## La6P5S [C2/m]
r2SCAN+rVV10 results
N(EF): 0.20 per eV per atom